DFT results

intermetallic Ti2TaMn [P4/mmm] was studied in optB88-vdW, where its average DOS within approximately ±0.2 eV of the Fermi level equals 0.936 states/eV per atom and its avg. Fermi velocity vF equals 3.388 10⁵ m/s.